formula; space group; functional; result; lab value
CuGaS₂; Pmn2₁, #31; r2SCAN; "shear modulus 35.0 GPa; modulus of elasticity in tension 91.3 GPa; Poisson's ratio 0.31; theoretical density 4.36 g/cm³; bulk modulus −V(∂P/∂V) 78.2 GPa; universal anisotropy 0.82"; CuGaS2 (chalcopyrite, I-42d): density 4.29 g/cm³, bulk modulus 97 GPa
Ni₂CoSe₄; C2/m, #12; r2SCAN; "electric field gradient V_zz at Ni -0.98 ×10²¹ V/m²; asymmetry parameter η of the Ni EFG tensor 0.31; magnitude of the Ni quadrupole coupling constant 3.85 MHz; highest nuclear quadrupole resonance frequency of nickel 1.95 MHz; electric field gradient V_zz at Co 0.85 ×10²¹ V/m²; asymmetry parameter η of the Co EFG tensor 0.78"; -
SrNiSn₃; Cmmm, #65; r2SCAN; "interband contribution to ε_2 at 3 eV 13; interband contribution to ε_2 at 5 eV 6.4"; -
La₃Pt₄Ge₂Si₂; Immm, #71; r2SCAN; volume 20.9 A^3/atom; -
MnAu₆Zn₅; P2/m, #10; r2SCAN; magnitude of the Mn spin magnetic moment with spin-orbit coupling 4.18 μB; -
La₃AcCu₂O₈; P4mm, #99; r2SCAN shifted to the HSE06 gap; "n(0) 2.28; high-frequency relative permittivity 5.22; index of refraction at 589 nm 2.52; static electronic birefringence 0.428; birefringence Δn at 589 nm 0.693; lowest photon energy with direct absorption coefficient α_dir ≥ 1 μm⁻¹ 2.65 eV"; -
V₂O₂F₃; Cc, #9; HSE06; calculated direct band gap 2.12 eV; -
TaNb15; Cmmm; r2SCAN; "unscreened Drude plasma frequency ħω_p 7.94 eV; smallest eigenvalue of the unscreened plasma frequency tensor 7.49 eV; ħω of the lowest plasmon 10.52 eV; Q_LSP (−ε′/ε″) at 633 nm 0.10; fraction of incident sunlight absorbed by an opaque specimen 31 %; daylight transmittance of a 10 nm film 23 %"; -